Zn3BeTe4 (space group I-42m), Fe on Zn's site, site 2a at 0 0 0; r²SCAN+rVV10 with HSE06 band edges; unpaired electrons (charge +1): 5; unpaired electrons (charge 0): 4; unpaired electrons (charge -1): 3
NaRhZrO$_{4}$ (space group Imma, #74), substitutional vanadium impurity at the Zr site; r²SCAN with HSE06 band edges; unpaired electrons (charge +1): 0.00; unpaired electrons (charge 0): 1; unpaired electrons (charge -1): 2
SrMgP3O2N5 (space group P21/c), Sr vacancy; r²SCAN with HSE06 band edges; unpaired electrons (charge -1): 1; unpaired electrons (charge -2): 0.00
Zn$_{4}$(P$_{2}$S$_{6}$)$_{3}$ (space group C2/m, #12), $\mathrm{As_{S}}$ center, 4i site at (0.4, 0, 0.12); r²SCAN+rVV10 with HSE06 band edges; unpaired electrons (charge +1): 0.00; unpaired electrons (charge 0): 1; unpaired electrons (charge -1): 0.00
MgZnTe$_{2}$ (space group I-42d, #122), $\mathrm{Te_{Zn}}$ center; r²SCAN+rVV10 with HSE06 band edges; unpaired electrons (charge +2): 0.00; unpaired electrons (charge +1): 1; unpaired electrons (charge 0): 0.00; unpaired electrons (charge -1): 1; unpaired electrons (charge -2): 0.00
BiCdS$_{2}$Br (space group C2/m, #12), $\mathrm{F_{S}}$ center, 4i site at (0.36, 0, 0.95); r²SCAN with HSE06 band edges; unpaired electrons (charge +1): 0.00; unpaired electrons (charge 0): 1; unpaired electrons (charge -1): 0.00
Ag$_{2}$SeO$_{3}$ (space group P2$_{1}$/c, #14), $\mathrm{v_{O}}$ center, crystallographic site 4e, x/a = 0.31, y/b = 0.22, z/c = 0.81; r²SCAN with HSE06 band edges (remark: further charges may be stable; From another starting structure this defect rearranged the whole cell, so a lower form exists, its energies are upper limits, and its levels may be wrong); unpaired electrons (charge +2): 0.00; unpaired electrons (charge +1): 1; unpaired electrons (charge 0): 0.00
Ba$_{2}$WO$_{5}$ (space group Pnma, #62), $\mathrm{v_{O}}$ center, Wyckoff position 4a (0, 0, 0); r²SCAN with HSE06 band edges (remark: further charges may be stable); unpaired electrons (charge +2): 0.00; unpaired electrons (charge +1): 1; unpaired electrons (charge 0): 0.00
ErBi$_{2}$O$_{4}$Cl (space group P4/mmm, #123), $\mathrm{N_{O}}$ center; r²SCAN with HSE06 band edges; unpaired electrons (charge +3): 2; unpaired electrons (charge +2): 1; unpaired electrons (charge +1): 0.00; unpaired electrons (charge 0): 1; unpaired electrons (charge -1): 0.00
β-Si$_{3}$N$_{4}$, $\mathrm{Al_{Si}}$ center; r²SCAN with HSE06 band edges; unpaired electrons (charge 0): 1; unpaired electrons (charge -1): 0.00
CaGeO$_{3}$ wollastonite (space group P-1, #2), $\mathrm{La_{Ca}}$ center, 2i site at (0.26, 0.43, 0.71); r²SCAN with HSE06 band edges; unpaired electrons (charge +1): 0.00; unpaired electrons (charge 0): 1; unpaired electrons (charge -1): 0.00
aragonite (CaCO$_{3}$), $\mathrm{N_{O}}$ center, 8d site (0.09, 0.03, 0.82); r²SCAN with HSE06 band edges (remark: further charges may be stable); unpaired electrons (charge 0): 1; unpaired electrons (charge -1): 0.00
Mg$_{5}$CdS$_{6}$ (space group C2/m, #12), $\mathrm{In_{Cd}}$ center; r²SCAN with HSE06 band edges; unpaired electrons (charge +1): 0.00; unpaired electrons (charge 0): 1; unpaired electrons (charge -1): 0.00
Ra$_{2}$In$_{2}$O$_{5}$ (space group Ima2, #46), substitutional vanadium impurity at the In site, 4b (0.25, 0.56, 0.02); r²SCAN with HSE06 band edges (remark: further charges may be stable); unpaired electrons (charge +2): 0.00; unpaired electrons (charge +1): 1
Mg$_{2}$TeSe (space group P3m1, #156), $\mathrm{Mg_{i}}$ center; r²SCAN+rVV10 with HSE06 band edges (remark: further charges may be stable); unpaired electrons (charge +2): 0.00; unpaired electrons (charge +1): 1
NaLuS$_{2}$ (space group R-3m, #166), $\mathrm{Ni_{Lu}}$ center; r²SCAN with HSE06 band edges; unpaired electrons (charge +1): 0.00; unpaired electrons (charge 0): 1; unpaired electrons (charge -1): 2; unpaired electrons (charge -2): 1
Sr(NO$_{3}$)$_{2}$ (space group Pa-3, #205), $\mathrm{Li_{i}}$ center; r²SCAN with HSE06 band edges (remark: further charges may be stable); unpaired electrons (charge +1): 0.00; unpaired electrons (charge 0): 1
Dy$_{2}$ZnS$_{4}$ (space group Pnma, #62), $\mathrm{S_{Zn}}$ center; r²SCAN with HSE06 band edges; unpaired electrons (charge +2): 0.00; unpaired electrons (charge +1): 1; unpaired electrons (charge 0): 0.00; unpaired electrons (charge -1): 1; unpaired electrons (charge -2): 0.00
LaMg$_{3}$Bi$_{3}$ (space group R-3, #148), $\mathrm{Bi_{i}}$ center; r²SCAN+rVV10 with HSE06 band edges (remark: further charges may be stable); unpaired electrons (charge +3): 0.00; unpaired electrons (charge +2): 1; unpaired electrons (charge -1): 0.00; unpaired electrons (charge -2): 1
AgMgAsO$_{4}$ (space group I-4, #82), $\mathrm{F_{O}}$ center; r²SCAN with HSE06 band edges; unpaired electrons (charge +1): 0.00; unpaired electrons (charge 0): 1; unpaired electrons (charge -1): 0.00
TiSn$_{7}$O$_{16}$ (space group Immm, #71), $\mathrm{Ti_{i}}$ center; r²SCAN with HSE06 band edges (remark: further charges may be stable); unpaired electrons (charge +4): 0.00; unpaired electrons (charge +3): 1; unpaired electrons (charge +2): 0.00
ZnGa$_{2}$S$_{4}$ (space group P-42m, #111), $\mathrm{S_{Ga}}$ center; r²SCAN with HSE06 band edges; unpaired electrons (charge +3): 0.00; unpaired electrons (charge +2): 1; unpaired electrons (charge 0): 1; unpaired electrons (charge -1): 0.00; unpaired electrons (charge -3): 0.00
RbH$_{2}$PO$_{3}$ (space group P2$_{1}$/c, #14), $\mathrm{C_{O}}$ center, crystallographic site 4e, x/a = 0.33, y/b = 0.13, z/c = 0.76; r²SCAN with HSE06 band edges; unpaired electrons (charge +2): 0.00; unpaired electrons (charge +1): 1; unpaired electrons (charge 0): 0.00; unpaired electrons (charge -1): 1; unpaired electrons (charge -2): 0.00
Ca3SbBO3 (space group P63/mmc), B vacancy; r²SCAN with HSE06 band edges (remark: further charges may be stable); unpaired electrons (charge -2): 1; unpaired electrons (charge -3): 0.00